Compound & Case & Theory & Remark & Lower-bound value of the transition structure's imaginary frequency [cm⁻¹] \\
\hline
α-quartz SiO2(0001) slab at a geminal hydroxyl coverage of 9.7 OH/nm² & etch step (*O)2Si(OH)2 + HCOOH(g) → (*O)Si(OCHO)(OH)2 + *OH (HCOOH breaking the Si-O back bond), A_cell = 1.44 nm² & r²SCAN+rVV10 & so low a frequency is only rough & 103 \\
Si(100)(2×1) with two F atoms per dimer (one on each Si) & etch step Cl2(g) → Cl (on a further Si) + Cl (on a further Si), with the surface's Si-Si parted (the first reaction of Cl2 near the Si-Si back bond of (*Si)SiF3; once the site has reacted with 2 F2), A_cell = 1.18 nm² & r²SCAN+rVV10 & so low a frequency is only rough & 84 \\